Calculations on Th3P4-type Hf3N4 with DFT (LDA) (remark: doubtful: it includes the strain energy of another functional's geometry) yield an E_f of -1.96 eV per atom.

Calculations on MgSi (#11) with r2SCAN-L (remark: doubtful: it includes the strain energy of another functional's geometry) yield an E_f of 0.01 eV per atom.

With DFT (PBEsol), we obtain for Ce4Mn4Si3Ge (#107) an E_f of -0.49 eV per atom.

With hybrid DFT (HSE06), we obtain for PtPd2NiGe2 (P-4m2) (remark: doubtful: it includes the strain energy of another functional's geometry) an E_f of -0.62 eV per atom.

With hybrid DFT (HSE06), we obtain for CsScS2O8 (#164) an E_f of -2.24 eV per atom. As measured, CsScS2O8 (trigonal, anhydrous alum type, P321) has a formation enthalpy of -619.4 kcal/mol (298 K, solution calorimetry).

Calculations on GaAl3As2Bi2 (#156) with DFT (r2SCAN) yield an E_f of -0.20 eV per atom.

With DFT (PBEsol), we obtain for FeCo4Ni (P3m1) an E_f of 0.03 eV per atom.

Calculations on Sn4CGe3 (#115) with DFT (r2SCAN) yield an E_f of 0.37 eV per atom.

With hybrid DFT (HSE06), we obtain for MgCu2S2 (P-3m1) an E_f of -0.79 eV per atom.

Calculations on LuCu4Au (#216) with vdW-DF (remark: doubtful: it includes the strain energy of another functional's geometry) yield an E_f of -0.31 eV per atom.

Calculations on TaGeSi (#22) with LAK yield an E_f of -0.16 eV per atom.

Calculations on Ba2TcH7 (#8) with PET-OMat-S+D3(BJ) (machine-learned potential) yield an E_f of -0.44 eV per atom.

With GAM, we obtain for CdB2PbO6 (R-3) (remark: doubtful: it includes the strain energy of another functional's geometry) an E_f of -1.49 eV per atom.

With DFT (r2SCAN), we obtain for Li3F2Cl (#164) an E_f of -2.71 eV per atom.

Calculations on Mn3PtAs (#115) with SevenNet-0 (machine-learned potential) yield an E_f of 0.28 eV per atom.

Calculations on Y2TeS (#160) with hybrid DFT (HSE06) (remark: doubtful: it includes the strain energy of another functional's geometry) yield an E_f of -1.92 eV per atom.